Simulation summary

orthorhombic CrAlS3 (Cmc21, No. 36) was studied in PBEsol+DMFT, where its largest lasting moment of a d shell in the paramagnet equals 3.129 μB and its largest instantaneous moment of a d shell equals 3.332 μB.

wurtzite boron phosphide (+0.8% uniaxial strain along [11-20]) was studied in PBEsol, where its energy relative to the unstrained cell equals 0.897 meV/atom and its uniaxial stress, positive in tension equals 3.146 GPa.

Within PET-OMat-S (machine-learned potential), HfMoVN3 (Imm2) is found to have a volume of 10 Å³ per atom.

tetragonal WPtCd (P4/nmm, No. 129) was studied in PBEsol, where its density of states within about 0.2 eV of the Fermi level equals 0.437 states/eV per atom, its shear modulus (Hill average) equals 49.08 GPa, its Young's modulus (Hill average) equals 134.2 GPa, its elastic constant C11 equals 392.3 GPa, its elastic constant C12 equals 85.45 GPa and its elastic constant C13 equals 97.06 GPa.

hexagonal Ti4CuC2Sb (P-6m2, No. 187) was studied in vdW-DF2, where its formation energy equals -0.5 eV per atom.

Within r2SCAN, tetragonal Li2CdTiO4 (I-4, No. 82) is found to have a hole mass (harmonic mean over directions) of 2.547 m_e and a highest zone-centre vibration of the computed cell of 730.2 cm⁻¹.

Within rev-vdW-DF2, cubic SnZn3Te4 (P-43m, No. 215) is found to have a formation energy of -0.2 eV per atom.

Within r2SCAN+SOC, monoclinic LuVS4 (C2/c, No. 15) (remark: doubtful: it includes the strain energy of another functional's geometry) is found to have a formation energy of -1.3 eV per atom.

cubic KSrRhH6 (F-43m, No. 216) (+1% biaxial strain in the (110) plane) was studied in r2SCAN, where its density equals 3.342 g/cm³, its mean distance to the nearest neighbour equals 1.900 Å, its shortest distance from K to its first shell of neighbours equals 2.732 Å, its longest distance from K to its first shell of neighbours equals 2.774 Å and its strain normal to the (110) plane equals -0.676 %.

orthorhombic ordered In0.25Al0.75N (Amm2, No. 38) (+3% biaxial strain in the (001) plane, other dimensions held) was studied in PET-OMAD-S (machine-learned potential), where its energy relative to the unstrained cell equals 24.03 meV/atom and its mean in-plane stress, positive in tension equals 10.36 GPa.

rhombohedral CuSnAsSe (R3m, No. 160) (on the lattice of CuGeAsSe) was studied in SevenNet-l3i5 (machine-learned potential), where its lowest optical phonon at the zone centre (negative if imaginary) equals 24.67 cm⁻¹.

Within r2SCAN, tetragonal CdSb2 (I4122, No. 98) (-0.75% biaxial strain in the (110) plane) is found to have a volume of 32 Å³ per atom.

Within PET-MAD-S 1.6 (machine-learned potential), rhombohedral BeCd3S2Se2 (R3m, No. 160) is found to have a formation energy of -0.6 eV per atom.

rhombohedral RbFeF6 (R-3m, No. 166) was studied in PBEsol, where its bulk modulus equals 15 GPa.

Within PBEsol, tetragonal Pd3FeZn2 (P4/mmm, No. 123) is found to have a lowest optical phonon at the zone centre (negative if imaginary) of 87.57 cm⁻¹.

Within HSE12s, CaYPt4Zn2 (P-6m2) is found to have a density of states within about 0.2 eV of the Fermi level of 0.338 states/eV per atom.

orthorhombic ZrNi5 (Cmmm, No. 65) was studied in EAM (force field), where its volume equals 12 Å³ per atom.

Within RPA@r2SCAN, tetragonal Ti2MoAl (P4/mmm, No. 123) is found to have a formation energy of -0.3 eV per atom.

rhombohedral Na3MnH6 (R-3, No. 148) (-3.6% biaxial strain in the (11-20) plane) was studied in PBEsol, where its computed band gap equals 0.0 eV.

hexagonal Hf3TaN4 (P-6m2, No. 187) was studied in HSE06, where its formation energy equals -1.6 eV per atom.

Within AM05, Mg2AgGaTe4 (I-42m) is found to have a lowest optical phonon at the zone centre (negative if imaginary) of 38.66 cm⁻¹.

Within PBEsol, orthorhombic V2MoO8 (Cmm2, No. 35) (+2% uniaxial strain along [001]) is found to have a lowest optical phonon at the zone centre (negative if imaginary) of -114.5 cm⁻¹.

Within r2SCAN-L, tetragonal TiWCu2Ge4 (P4mm, No. 99) is found to have a density of states within about 0.2 eV of the Fermi level of 0.313 states/eV per atom.

cubic ScCdNi4 (F-43m, No. 216) was studied in r2SCAN (remark: without LO-TO splitting), where its highest zone-center phonon frequency equals 344 cm⁻¹.

Within MACE-MPA-0 (machine-learned potential), cubic gallium niobate (GaNbO4) (F-43m, No. 216) is found to have a bulk modulus of 78 GPa.

rhombohedral Se4O9 (R-3, No. 148) (-3% biaxial strain in the (0001) plane, other dimensions held) was studied in r2SCAN+D3(BJ), where its lowest optical phonon at the zone centre (negative if imaginary) equals 80.32 cm⁻¹.

MgHg3SeTe2S (Pm) (on the lattice of MgCd3SeTe2S) was studied in WC, where its computed band gap equals 0.0 eV.

tetragonal ScAsTe (P4/nmm, No. 129) was studied in HSE06, where its density of states within about 0.2 eV of the Fermi level equals 0.271 states/eV per atom.

Within MACE-MPA-0 (machine-learned potential), tetragonal Ba5Sb2OS (P4/mmm, No. 123) is found to have a formation energy of -1.6 eV per atom.

Within r2SCAN+D3(BJ), rhombohedral TeSe2 (R-3m, No. 166) is found to have a volume of 28 Å³ per atom.

cubic lanthanum oxyfluoride (F-43m, No. 216) was studied in HSE06, where its computed band gap equals 6.6 eV.

monoclinic Ag2Au2SnPbO4 (C2, No. 5) was studied in HSE06 (remark: doubtful: it includes the strain energy of another functional's geometry), where its energy of mixing from AgAuPbO2 and AgAuSnO2 in the C2/c structure equals -3.303 meV/atom.